First-principles data

When C11H19NO5 in P21 is calculated with r2SCAN+rVV10, the formation energy from the elements is -0.40 eV atom⁻¹.
We ran r2SCAN+rVV10 on K2CuP3S9 in P21/c and found that its formation energy from the elements is -0.65 eV atom⁻¹.
When HfNi$_{12}$Ga$_{3}$ in P4/mmm, tetragonal is calculated with r2SCAN, the formation energy from the elements is -0.33 eV atom⁻¹.
We ran r2SCAN on Pd$_{8}$Cu$_{2}$Ga in C2/m, monoclinic and found that its formation energy from the elements is -0.22 eV atom⁻¹.
We ran r2SCAN+U on double perovskite NaLaFeWO$_{6}$ and found that its formation energy from the elements is -2.57 eV atom⁻¹.
We ran r2SCAN on Y$_{5}$Rh$_{19}$P$_{12}$ in P-62m, hexagonal and found that its formation energy from the elements is -1.12 eV atom⁻¹.
When Ba$_{6}$Y$_{3}$Cu$_{9}$O$_{20}$ in Pmmm, orthorhombic is calculated with r2SCAN, the formation energy from the elements is -2.08 eV atom⁻¹.
We ran r2SCAN on PdAu$_{5}$Sn$_{8}$ in I-4, tetragonal and found that its formation energy from the elements is -0.03 eV atom⁻¹.
We ran r2SCAN on Zr$_{4}$PtC$_{2}$ in Cmcm, orthorhombic and found that its formation energy from the elements is -0.95 eV atom⁻¹.
We ran r2SCAN on Hf6PtZn5 in Immm and found that its formation energy from the elements is -0.34 eV atom⁻¹.
We ran r2SCAN on Zr$_{2}$TiCu in P4/mmm, tetragonal and found that its formation energy from the elements is -0.06 eV atom⁻¹.
When C$_{15}$H$_{14}$O$_{4}$ in P-1, triclinic is calculated with r2SCAN+rVV10, the formation energy from the elements is -0.28 eV atom⁻¹.
When C$_{16}$H$_{16}$BrNO in P2$_{1}$, monoclinic is calculated with r2SCAN+rVV10, the formation energy from the elements is -0.11 eV atom⁻¹.
We ran r2SCAN on Ca$_{2}$Zn$_{3}$Ge in Pmc2$_{1}$, orthorhombic and found that its formation energy from the elements is -0.46 eV atom⁻¹.
When Fe$_{2}$ZrI$_{8}$ in C2/m, monoclinic is calculated with r2SCAN+U+rVV10, the formation energy from the elements is -0.67 eV atom⁻¹.
When MgH$_{4}$S$_{2}$Cl$_{2}$ in C2/m, monoclinic is calculated with r2SCAN+rVV10, the formation energy from the elements is -0.80 eV atom⁻¹.
When HfZrBi in Pnma, orthorhombic is calculated with r2SCAN, the formation energy from the elements is -0.30 eV atom⁻¹.
When Gd$_{2}$W$_{2}$O$_{7}$ in I4$_{1}$/a, tetragonal is calculated with r2SCAN+U, the formation energy from the elements is -2.89 eV atom⁻¹.
We ran r2SCAN+U+rVV10 on K$_{3}$Cr$_{2}$Cl$_{7}$ in I4/mmm, tetragonal and found that its formation energy from the elements is -1.80 eV atom⁻¹.
When SrPd$_{2}$Sn$_{2}$ in I4/mmm, tetragonal is calculated with r2SCAN, the formation energy from the elements is -0.72 eV atom⁻¹.
We ran r2SCAN on Ca2Mg2Al15 in R-3m and found that its formation energy from the elements is -0.10 eV atom⁻¹.
We ran r2SCAN on Pb$_{2}$In$_{2}$Si$_{2}$O$_{9}$ in Pna2$_{1}$, orthorhombic and found that its formation energy from the elements is -2.21 eV atom⁻¹.
We ran r2SCAN+rVV10 on Cs$_{2}$PuS$_{3}$ in P2$_{1}$/m, monoclinic and found that its formation energy from the elements is -1.69 eV atom⁻¹.
When Sr$_{5}$O$_{4}$ in I4/m, tetragonal is calculated with r2SCAN, the formation energy from the elements is -2.55 eV atom⁻¹.
We ran r2SCAN+rVV10 on LaPTe in Pnma, orthorhombic and found that its formation energy from the elements is -1.43 eV atom⁻¹.
When Au$_{2}$SbTe in R3m, rhombohedral is calculated with r2SCAN, the formation energy from the elements is -0.03 eV atom⁻¹.
We ran r2SCAN+rVV10 on C$_{14}$H$_{21}$NO$_{4}$ in P-1, triclinic and found that its formation energy from the elements is -0.20 eV atom⁻¹.
We ran r2SCAN+rVV10 on Rb$_{2}$SiS$_{4}$ in C2/m, monoclinic and found that its formation energy from the elements is -1.14 eV atom⁻¹.
When Ba$_{2}$ZnO$_{2}$F$_{2}$ in I4/mmm, tetragonal is calculated with r2SCAN, the formation energy from the elements is -3.02 eV atom⁻¹.
We ran r2SCAN on BaCa$_{2}$Mg$_{9}$ in R-3m, rhombohedral and found that its formation energy from the elements is -0.10 eV atom⁻¹.
When RhPd$_{2}$Zn$_{3}$ in P4/mmm, tetragonal is calculated with r2SCAN, the formation energy from the elements is -0.58 eV atom⁻¹.
When K$_{2}$Ge$_{3}$Te$_{5}$ in C2/m, monoclinic is calculated with r2SCAN+rVV10, the formation energy from the elements is -0.44 eV atom⁻¹.